| Compound | Symmetry | System | Theory | Remark | Surface energy [J/m2] |
|---|---|---|---|---|---|
| LaPd8In2 | P-1 | (010) surface, 6.2 Å film | N12 | doubtful: it includes the strain energy of another functional's geometry | 1.34 |
| hexagonal Fe6Ge2P(10-10) slab | P-62m, #189 | slab thickness = 21.8 Å | DFT-r2SCAN | - | 1.52 |
| tetragonal SrRh2Al2(100) slab | P4/nmm, #129 | slab thickness = 6.5 Å | PET-OMat-S (machine-learned potential) | - | 1.17 |
| orthorhombic Ir3CoSi2(110) slab | Pmc21, #26 | slab thickness = 10.4 Å | DFT-r2SCAN | doubtful: it includes the strain energy of another functional's geometry | 2.30 |